DFT results

r2SCAN+rVV10 predicts that the reaction HF(g) → HF(surface, split or whole) on rearranged form of amorphous Ta2O5 with OH, after adsorbing 1.6 HF per nm² (1.27 nm² cell) (remark: not checked against measurements; one patch of a glass that a learned potential made) has a coverage-averaged reaction energy, 0 → this coverage of -1.44 eV and a ΔE<sub>r</sub> averaged over the coverage interval starting at 0.8 nm⁻² and ending at this coverage of -1.51 eV.
rev-vdW-DF2//r2SCAN+rVV10 predicts that the reaction HF(g) → HF(surface, split or whole) on initially bare α-MoO3(010), after adsorbing 0.8 HF per nm² (1.29 nm² cell) (remark: not checked against measurements; the slab may be too thin) has a coverage-averaged reaction energy, 0 → this coverage of -0.19 eV.
rev-vdW-DF2//r2SCAN+rVV10 gives the reaction NH2(surface) + 1/2 F2(g) → F(surface) + 1/2 N2(g) + H2(g) on β-Si<sub>3</sub>N<sub>4</sub>(0001) with 6.0 NH<sub>2</sub> and 6.0 NH per nm², in which F has replaced 6.0 NH<sub>2</sub> per nm² (in-plane supercell area: 1.50 nm2) (remark: not checked against measurements) a coverage-averaged reaction energy, 0 → this coverage of -2.79 eV.
rev-vdW-DF2//r2SCAN+rVV10 predicts that the reaction 1/2 Br2(g) → Br(surface) on (010) surface of NiSi (indexed in Pnma with b as the shortest axis), initially clean, following adsorption of 0.9 bromine atoms per nm² (in-plane supercell area: 1.13 nm2) (remark: not checked against measurements; the starting surface has a lower form) has a coverage-averaged reaction energy, 0 → this coverage of -1.99 eV.
RPBE//r2SCAN+rVV10 gives the reaction HCl(g) → HCl(surface, split or whole) on 4H-SiC(0001), with one H on each top Si atom, after adsorbing 1.0 HCl per nm² (0.98 nm² cell) (remark: r2SCAN+rVV10 missed its lab check on metals; a rebuilt layer, which a real surface needn't reach; on the hexagonally stacked one of this polytype's two terraces) a coverage-averaged reaction energy, 0 → this coverage of 0.77 eV.
rev-vdW-DF2//r2SCAN+rVV10 gives the reaction O(surface) + H2S(g) → S(surface) + H2O(g) on initially bare monoclinic ZrO2(-111), after replacing 3.0 O per nm² by S (1.33 nm² cell) (remark: not checked against measurements) a coverage-averaged reaction energy, 0 → this coverage of -0.08 eV and a ΔE<sub>r</sub> averaged over the coverage interval starting at 1.5 nm⁻² and ending at this coverage of 0.13 eV.
rev-vdW-DF2//r2SCAN+rVV10 predicts that the reaction H(g) → H(surface) on initially bare wurtzite ZnO(10-10), after adsorbing 8.9 H per nm² (1.34 nm² cell) (remark: not checked against measurements) has a coverage-averaged reaction energy, 0 → this coverage of -2.70 eV.
RPBE//r2SCAN+rVV10 gives the reaction Cl(g) → Cl(surface) on initially unpassivated GaAs(110) with chlorine adsorbed to an areal density of 8.9 atoms/nm² (in-plane supercell area: 1.35 nm2) (remark: r2SCAN+rVV10 missed its lab check on metals; a rebuilt layer, which a real surface needn't reach) a coverage-averaged reaction energy, 0 → this coverage of -2.72 eV.
r2SCAN+rVV10 predicts that the reaction OH(surface) + HF(g) → F(surface) + H2O(g) on α-cristobalite SiO2(101) with 4.9 single silanols per nm², after replacing 3.7 OH per nm² by F (1.63 nm² cell) (remark: not checked against measurements) has a coverage-averaged reaction energy, 0 → this coverage of -0.34 eV and a ΔE<sub>r</sub> averaged over the coverage interval starting at 2.5 nm⁻² and ending at this coverage of -0.34 eV.
rev-vdW-DF2//r2SCAN+rVV10 predicts that the reaction 1/2 S2(g) → S(surface) on S-adsorbed Cu(111) (θ = 13.7 S/nm², initially adsorbate-free surface) (in-plane supercell area: 0.66 nm2) (remark: r2SCAN+rVV10 missed its lab check; a rebuilt layer, which a real surface needn't reach) has a coverage-averaged reaction energy, 0 → this coverage of -1.49 eV and a ΔE<sub>r</sub> averaged over the coverage interval starting at 9.1 nm⁻² and ending at this coverage of -1.16 eV.
RPBE//r2SCAN+rVV10 gives the reaction HCl(g) → HCl(surface, split or whole) on GaN (0001) face bearing H<sub>2</sub>O on one in four first-layer Ga atoms and OH on all the others, once it has adsorbed 7.6 HCl/nm² (in-plane supercell area: 1.05 nm2) (remark: not checked against measurements; a rebuilt layer, which a real surface needn't reach; the polar slab has an unscreened field; the starting surface has a lower form) a coverage-averaged reaction energy, 0 → this coverage of -0.63 eV and a ΔE<sub>r</sub> averaged over the coverage interval starting at 5.7 nm⁻² and ending at this coverage of 0.07 eV.
RPBE//r2SCAN+rVV10 gives the reaction O(g) → O(surface) on O-adsorbed Al(100) (θ = 25.1 O/nm², initially adsorbate-free surface) (in-plane supercell area: 1.27 nm2) (remark: r2SCAN+rVV10 missed its lab check; a rebuilt layer, which a real surface needn't reach) a coverage-averaged reaction energy, 0 → this coverage of -7.27 eV.
RPBE//r2SCAN+rVV10 gives the reaction Cl(g) → Cl(surface) on initially bare Ir(111), after adsorbing 3.9 Cl per nm² (0.76 nm² cell) (remark: r2SCAN+rVV10 missed its lab check) a coverage-averaged reaction energy, 0 → this coverage of -2.47 eV.
rev-vdW-DF2//r2SCAN+rVV10 predicts that the reaction O(surface) + H2S(g) → S(surface) + H2O(g) on rearranged form of bare monoclinic HfO2(001), after replacing 8.5 O per nm² by S (in-plane supercell area: 1.05 nm2) (remark: not checked against measurements; a rebuilt layer, which a real surface needn't reach) has a coverage-averaged reaction energy, 0 → this coverage of 0.25 eV and a ΔE<sub>r</sub> averaged over the coverage interval starting at 5.7 nm⁻² and ending at this coverage of 0.79 eV.
rev-vdW-DF2//r2SCAN+rVV10 predicts that the reaction 1/2 N2(g) → N(surface) on N-adsorbed Mo(110) (θ = 4.8 N/nm², initially adsorbate-free surface) (in-plane supercell area: 0.84 nm2) (remark: r2SCAN+rVV10 missed its lab check) has a coverage-averaged reaction energy, 0 → this coverage of -1.87 eV and a ΔE<sub>r</sub> averaged over the coverage interval starting at 3.6 nm⁻² and ending at this coverage of -1.85 eV.
rev-vdW-DF2//r2SCAN+rVV10 gives the reaction HCl(g) → HCl(surface, split or whole) on AlN(10-10), with one NH2 on each top Al and one H on each top N, after adsorbing 2.2 HCl per nm² (in-plane supercell area: 0.93 nm2) (remark: not checked against measurements) a coverage-averaged reaction energy, 0 → this coverage of -1.57 eV and a ΔE<sub>r</sub> averaged over the coverage interval starting at 1.1 nm⁻² and ending at this coverage of -1.66 eV.